Computed values

LDA gives O6Pb2SnTi (I4/m) ((110)-plane biaxial strain: +0.5%) an energy relative to the unstrained cell of 0.543 meV/atom and a mean in-plane stress, positive in tension of 1.712 GPa.

PBE gives a 2D slab of PtS2 (both in-plane lattice constants changed by +2.4%) (remark: without LO-TO splitting) a top optical phonon of 316 cm⁻¹.

PBEsol predicts that MnCo3Ni (R3m) (at 6 GPa) (remark: doubtful) has a net moment of 0.82 μB per atom.

HSE06 gives rhombohedral KNbO3 (R3m) a calculated smallest direct gap of 4.596 eV.

PBE gives O2Sn (P3121) (biaxially strained by +1% in the (10-10) plane, cell otherwise fixed) an energy relative to the unstrained cell of 0.454 meV/atom and a mean in-plane stress, positive in tension of 0.418 GPa.

r²SCAN predicts that Pd (Fm-3m) has a bulk modulus of 185 GPa. In the lab, Pd (Fm-3m) shows a bulk modulus of 176 GPa (polycrystal).

RPBE gives O6Pb2TiZr (Pmm2) (relaxed from Pm) (remark: doubtful: it includes the strain energy of another functional's geometry) an energy of formation of -2.20 eV per atom.

PBEsol predicts that Ba2TaSnO6 (P4/mmm) (+2.4% biaxial strain in the (001) plane) has a density of states within about 0.2 eV of the Fermi level of 0.101 states/eV per atom, an energy relative to the unstrained cell of 15.76 meV/atom and a mean in-plane stress, positive in tension of 7.170 GPa.

PBEsol gives BaSeO4 (F-43m) (remark: doubtful) a hole mass (harmonic mean over directions) of 1.901 m_e.

MACE-MPA-0 (machine-learned potential) predicts that CuInO8W2 (P2) (remark: without LO-TO splitting) has a top optical phonon of 787 cm⁻¹.

r²SCAN predicts that corundum-type V2O3 (R-3c) has a net moment of 0.00 μB per atom.

RPBE predicts that HfSiO4 (P2) (remark: doubtful) has a mean electron mass of 1.88 electron masses.

PBEsol predicts that AsNbO4 (Cmmm) (remark: doubtful: it includes the strain energy of another functional's geometry) has an energy of formation of -1.86 eV per atom.

PBE predicts that osbornite (NTi) has a density of states within about 0.2 eV of the Fermi level of 0.421 states/eV per atom and a mean Fermi velocity of 7.095 10⁵ m/s.

rigid-ion Morse (force field) gives SnSiGe2O8 (P-1) (-0.5% biaxial strain in the (001) plane) an energy relative to the unstrained cell of 0.755 meV/atom and a mean in-plane stress, positive in tension of -2.505 GPa.

PBEsol predicts that CuMgO4Zn2 (Cm) has a density of states within about 0.2 eV of the Fermi level of 0.383 states/eV per atom, a spin polarisation near the Fermi level of -68.79 % and a largest spin moment on one atom of 0.569 μB.